DFT results

ZrGeSi2O8 [Cmm2]; SevenNet-0+D3(BJ) (machine-learned potential); atomic volume 9.6 Å³/atom